DFT results

Q: What does GGA-PBEsol give for the (100) surface of Ge4Si [C2/m] (5.7 Å film, hydrogen-capped)?
A: The ionization potential is 4.92 eV.

Task: estimate the GGA-PBE result for CdMg2Se4Zn [P-42m].
Answer: mean electron mass 0.14 electron masses

Task: estimate the GGA-PBEsol result for O substituting for N (next to 3 Sc and 3 Y) in YSc2N3 [P-3m1] (1 in 12).
Answer: substitution energy -3.24 eV

Measurements on TiSi2 (Fddd) find a work function of 3.95 eV.
Task: estimate the GGA-PBE result for the (001) surface of C54 TiSi2 [Fddd] (10.6 Å film).
Answer: work function 3.71 eV

Task: estimate the GGA-PBE result for V_{Sb}⁰ in FeO3Sb [R3c] (30-atom supercell, elemental reference states) (remark: doubtful: it includes the strain energy of another functional's geometry).
Answer: defect formation energy 2.69 eV

Task: estimate the MACE-MPA-0 (machine-learned potential) result for the (110) surface of AlN [F-43m] (4.6 Å film).
Answer: surface energy 2.28 J/m²

Task: estimate the MACE-MPA-0 (machine-learned potential) result for CoTc [P4/mmm].
Answer: volume 12.5 Å³ per atom

Task: estimate the GGA-PBE result for CsH4Na2O4Rb [Cm].
Answer: mean distance from Rb to its 15 nearest neighbours 3.233 Å and mean distance from Cs to its 15 nearest neighbours 3.283 Å

Task: estimate the PET-OMAD-S (machine-learned potential) result for the (11-20) surface of CdGeN2 [P3m1] (4.9 Å film).
Answer: surface energy 0.89 J/m²

Task: estimate the PET-MAD-S 1.6 (machine-learned potential) result for CHf4N3 [Pm-3m].
Answer: elastic Debye temperature 490.8 K

Q: What does GGA-PBEsol give for Co substituting for Fe in L12 Fe3Pt [Pm-3m] (8.33% Co)?
A: The density of states within about 0.4 eV of the Fermi level is 1.070 states/eV per atom, the spin polarisation near the Fermi level is -48.46 %, the net spin moment of the cell is 33.01 μB and the largest spin moment on one atom is 2.773 μB.

Task: estimate the HSE06@PBE result for the (110) surface of LuNaSSe [I41md] (11.9 Å film).
Answer: ionization potential 5.56 eV

Task: estimate the rev-vdW-DF2 result for a nanosheet of CdI2-type Te2Ti (3-layer-thick film).
Answer: density of states within about 0.2 eV of the Fermi level 0.478 states/eV per atom

Task: estimate the GGA-PBEsol result for Ge3N8Si3 [C2].
Answer: lattice constant a 9.365 Å, lattice constant b 6.638 Å and lattice constant c 6.577 Å

Task: estimate the GGA-PBE result for a Cl2LiNa(110) slab [P4/mmm] (8.1 Å thick film).
Answer: ionization potential 6.73 eV

Experimentally, Mg2O4Si (Fd-3m) has a formation enthalpy of -2127 kJ/mol, or -3.1492 eV/atom (ringwoodite, 298 K).
Q: What does RPBE give for gamma-Mg2O4Si (remark: doubtful: it includes the strain energy of another functional's geometry)?
A: The energy of formation is -2.57 eV per atom.